Computed values

| Formula | Space group | Method | Theoretical minimum direct energy gap [eV] | Theoretical Eg^SOC [eV] | Theoretical direct gap Eg,dir with spin-orbit coupling included [eV] |
|---|---|---|---|---|---|
| Fr2PbI2Cl2 | I4/mmm | HSE06 | 3.13 | 2.21 | 2.21 |